{"formula": "lithium strontium nitride (Li4SrN2)", "sg": "I4_1/amd, tetragonal", "xc": "GGA-PBEsol", "formation energy from the elements [eV per atom]": -0.5}
{"formula": "Ta-W-Mo compound TaWMo2", "sg": "P2/m, monoclinic", "case": "biaxial ε_∥ = -1%, (001) plane", "xc": "PET-OMAD-S (machine-learned potential)", "energy relative to the unstrained structure [meV/atom]": 3.291, "direction-averaged in-plane stress σ_ip (positive for tension) [GPa]": -3.354}
{"formula": "iron cobalt nickel silicide (Fe2Co6NiSi3)", "sg": "I4/mmm, tetragonal", "case": "+2% uniaxial strain parallel to [100]", "xc": "r2SCAN meta-GGA", "calculated bandgap energy [eV]": 0.0}
{"formula": "Ti-Ru-Ir-Al compound TiRuIrAl", "sg": "P4mm, tetragonal", "xc": "r2SCAN meta-GGA", "volume per atom [Å³ per atom]": 14}